At the DFT (r2SCAN) level, a (101) slab of manganese iron boride MnFeB (C2/m) shows a γ$_{surf}$ of 2.37 J m⁻².
According to DFT (r2SCAN), a (010) slab of hafnium zirconium nitride HfZr$_{3}$N$_{2}$ (Amm2) has a γ$_{surf}$ of 2.22 J m⁻².